Calculated properties

| compound | symmetry | system | functional | remark | result |
|---|---|---|---|---|---|
| Be₂H₃BO₅ | P1, triclinic | neutral missing Be atom (site 1 of 2), supercell size: 33 atoms, reference: pure elements | SevenNet-l3i5+D3(BJ) (machine-learned potential) | - | formation energy E_f 9.24 eV |
| NbO | Pm3̄m, cubic | - | HSE | - | density of electronic states g(E) within roughly 0.4 eV on either side of the Fermi level 0.264 states/eV per atom |
| AgInTeSe | Pc, monoclinic | - | GGA-PBEsol | - | average volume per atom 30.1 A^3/atom |
| AlHfNbO6 | P42nm | (100) surface, 7.0 Å film | HSE | - | EA 4.45 eV |
| Ca₃Cu₄Si₂(010) | C2/m, monoclinic | 6.0 Å thick film | SG4 | - | calculated bandgap 0.00 eV |
| Nb11Mo | Cmmm | (010) surface, 6.9 Å film | r²SCAN+D3(BJ)-ATM | - | WF 4.67 eV |
| Ti₂Ta₂C₃(001) | C2/m, monoclinic | 5.2 Å thick film | GGA-PBEsol | - | WF 3.35 eV |
| CaTl2I4 | C2/m | (100) surface, 19.6 Å film | GGA-PBEsol | - | avg. NN distance r_NN 3.151 Å; slab thickness between the outermost nuclei 16.88 Å; smallest interatomic separation 3.022 Å |
| Ba₂Zn₆In | P3̄m1, trigonal | - | SCAN+rVV10 | - | density of electronic states g(E) within roughly 0.4 eV on either side of the Fermi level 0.485 states/eV per atom |
| Cs₂PtH₄ | P4₂/mnm, tetragonal | neutral Pt interstitial, supercell size: 28 atoms, reference: pure elements | HSE | doubtful: it includes the strain energy of another functional's geometry | formation energy E_f 1.08 eV |
| Hf₄CuZn(110) | P4/mmm, tetragonal | 4.5 Å thick film | r²SCAN | - | E_surf 1.99 J/m2 |
| LaYAgAl | P4mm, tetragonal | substitutional In on the Al site, site fraction 1/8 | HSE03 | - | density of electronic states g(E) within roughly 0.4 eV on either side of the Fermi level 0.610 states/eV per atom |